First-principles data

compound & system & theory & remark & net s spin on the atom (in its PAW sphere) [electrons] \\
\hline
low-density amorphous structure of InGaZnO$_{4}$ at 5.24 grams per cubic centimetre & H atom (neighbours Ga at 1.59 Å (which has 4 O); nearest O at 2.83 and 2.85 Å) at an O vacancy holding one H (charge 0; as H on metal; the missing O was bonded to 2 Ga and 1 Zn; nearest metals Ga at 1.8 Å, Ga at 2.0 Å, Zn at 2.3 Å, In at 3.4 Å and In at 3.9 Å) & r2SCAN meta-GGA & a learned potential made the glass; it may ionize in a larger cell; this form is never the stable one in HSE06 & 0.017 \\